First-principles data

crystal; system; functional; remark; result
hydroxylated monoclinic ZrO2(-111), with 4.5 bridging OH per nm²; "reaction O-H* + O-Zr(NEt2)3* → (O)2Zr(NEt2)2* + HNEt2 (later ligand exchange; following O-H* + Zr(NEt2)4 → O-Zr(NEt2)3* + HNEt2; the grafted Zr is bonded to two O of the surface), simulation box cross-sectional area: 1.33 nm2"; transition-state theory on r2SCAN+rVV10; "this method missed its lab check on barriers; the products lie above the transition state"; "log_10 of the elementary rate constant k in s⁻¹ for passage over the barrier at T = 100 °C -0.4; log_10 of the elementary rate constant k in s⁻¹ for passage over the barrier at T = 200 °C 2.4; log_10 of the elementary rate constant k in s⁻¹ for passage over the barrier at T = 300 °C 4.2; log_10 of the elementary rate constant k in s⁻¹ for passage over the barrier at T = 400 °C 5.5"
the transition state for diffusion of C into the Si-terminated C49-TiSi2(021) surface; axes a < c < b, 1.2 C atoms/nm², between its most stable site up to 2.37 Å deep and that 2.37 to 4.73 Å deep; rev-vdW-DF2; the real surface would probably be partly covered by its own adatoms; "height h of C above the top atoms of the bare surface -3.93 Å; shortest C–Si distance 1.80 Å; shortest C–Ti distance 2.06 Å; q_Bader(C) -2.41 e"